First-principles data

- (101) surface of α-cristobalite SiO₂ with 4.9 Q³ silanols/nm², band of the antisymmetric N-C stretch of CH3 bonded to N (3 modes per cell) at the reacting site after the step Zn-O-H* + Hf(NMe2)4 → Zn-O-Hf(NMe2)3* + HNMe2 (earlier: ZnMe2 binds at O-H and loses Me as CH4, then H2O replaces the grafted group's Me with OH, releasing CH4), 1.6 nm² cell: GGA-PBEsol (remark: such values missed their lab check in r2SCAN+rVV10; the product may have lower forms) harmonic band position averaged over modes with intensities as weights 1168 cm^-1